Formula	System	Theory	Remark	Energy relative to the wurtzite film [meV per formula unit]
layered hexagonal (held flat) GaN with Gd on 33.3% of the cation sites	clamped to the wurtzite phase's (0001) plane at +1% biaxial strain, one quasi-random Ga32Gd16N48 cell	r²SCAN	not checked against measurements	311.9
h-BN-like Al0.75Sc0.25N with 6.25% Zr and 2.08% compensating vacancies on the cation sublattice, constrained to be planar	on a wurtzite-phase (0001) template at +3% epitaxial strain, single quasirandom Al32Sc12Zr3N48 supercell	LDA	not checked against measurements	28.6
(Zn, Hf) co-doped layered hexagonal AlN with 16.7% Zn and 16.7% Hf on the cation sites, layers held flat	on a wurtzite-phase (0001) template at -1% epitaxial strain, single quasirandom Al32Zn8Hf8N48 supercell	r²SCAN	not checked against measurements	386.7
(Ca, Si) co-doped layered hexagonal AlN with 16.7% Ca and 16.7% Si on the cation sites, layers held flat	on a wurtzite-phase (0001) template at 0% epitaxial strain, single quasirandom Al32Ca8Si8N48 supercell	r²SCAN	not checked against measurements	485.1
layered hexagonal (held flat) AlN with Zn on 8.33% of the cation sites and Hf on 8.33% of the cation sites	clamped to the wurtzite phase's (0001) plane at +1% biaxial strain, one quasi-random Al40Zn4Hf4N48 cell	LDA	not checked against measurements	261.8
layered hexagonal AlN alloyed with Y (33.3% of the cation sublattice), flat layers imposed	on a wurtzite-phase (0001) template at +1% epitaxial strain, single quasirandom Al32Y16N48 supercell	GGA-PBEsol	not checked against measurements	244.8
layered hexagonal GaN alloyed with In (16.7% of the cation sublattice), flat layers imposed	on a wurtzite-phase (0001) template at +2% epitaxial strain, single quasirandom Ga40In8N48 supercell	r²SCAN+rVV10	not checked against measurements	457.1